Mg2AgB2 [R-3m]
functional: r2SCAN meta-GGA
atomic volume: 13 A^3/atom

MgGa2SiAs4 [I-4]
functional: r²SCAN+rVV10
E_f: -0.4 eV atom⁻¹

SrCa2O3 [P-3m1]
functional: r2SCAN meta-GGA
G-modulus: 72 GPa
tensile modulus: 176 GPa

HgTaO3 [P41212]
functional: r2SCAN meta-GGA
ρ: 9.58 g/cm3
energy relative to competing phases: -19 meV/atom
cohesive energy per atom: 5.67 eV atom⁻¹

ErZrRu2 [Fm-3m]
functional: r²SCAN+U
bulk modulus B_0: 161 GPa

CuHg2AlTe4 [I-42m], temperature: 600, bands: hse06, carriers: holes, doping: 19
functional: perturbation theory (r²SCAN)
AMSET input high-frequency relative permittivity: 11.5

NaAl4Mo3Re4O27 [Pmc21], (210) surface
functional: r2SCAN meta-GGA
surface energy γ: 1.0 J/m^2

Mg6Be24Se25S5 [P-4m2]
functional: HSE06 hybrid DFT
calculated direct band gap: 3.32 eV